First-principles data

Mg4VO5 [R-3m], temperature: 300 by Boltzmann equation in PET-OMat, on a structure that the potential relaxed and DFT didn't => mode-averaged relative phonon linewidth ⟨Γ/ω⟩ (MLFF + BTE, 300 K) 0.97 %, κC/(κP + κC) at 300 K (phonon BTE, ML potential) 3.34 %, MLIP-BTE ratio of four-phonon to total scattering for heat-conducting modes at T = 300 K 10.7 %, Λ at κ_cum/κL = 0.5 (MLP-based phonon BTE, 300 K) 16.9 nm
Y5Pt2O12 [C2/m], temperature: 300 by Boltzmann equation in PET-OMat, on a structure that the potential relaxed and DFT didn't => mode-averaged relative phonon linewidth ⟨Γ/ω⟩ (MLFF + BTE, 300 K) 1.91 %, κC/(κP + κC) at 300 K (phonon BTE, ML potential) 5.44 %, MLIP-BTE ratio of four-phonon to total scattering for heat-conducting modes at T = 300 K 3.2 %, Λ at κ_cum/κL = 0.5 (MLP-based phonon BTE, 300 K) 49.1 nm
Bi8Te3 [R-3m], temperature: 300 by Boltzmann equation in PET-OMAD, on a structure that the potential relaxed and DFT didn't => mode-averaged relative phonon linewidth ⟨Γ/ω⟩ (MLFF + BTE, 300 K) 2.32 %, κC/(κP + κC) at 300 K (phonon BTE, ML potential) 11.84 %, MLIP-BTE ratio of four-phonon to total scattering for heat-conducting modes at T = 300 K 17.6 %, Λ at κ_cum/κL = 0.5 (MLP-based phonon BTE, 300 K) 15.0 nm
Na₂SO₃ (sodium sulphite) [P-3], temperature: 300 by Boltzmann equation in PET-MAD, on a structure that the potential relaxed and DFT didn't => mode-averaged relative phonon linewidth ⟨Γ/ω⟩ (MLFF + BTE, 300 K) 9.05 %